Calculated properties

We ran HISS on a (001) thin film of Ba$_{2}$CuP$_{2}$O$_{8}$ (~13 Å thick, outermost O replaced by Se) and found that its ionization energy is 6.85 eV.

When the (110) surface of FeCoNi [P4/mmm] (5.2 Å film) is calculated with PBEsol, the net moment is 1.75 μB/atom.

We ran HSE06 on the point defect $\mathrm{S_{Cl}}$ in LiAg$_{3}$Cl$_{4}$ [I$\bar{4}$2m] (25% S-doped) and found that its calculated widest gap near the Fermi level is 2.820 eV and its calculated gap between filled and empty levels is 0.000 eV.

We ran HSE06 on In substituting for Al (next to 1 N) in Al6C3N2 [R-3m] (16.7% In) and found that its calculated widest gap near the Fermi level is 0.654 eV and its calculated gap between filled and empty levels is 0.654 eV.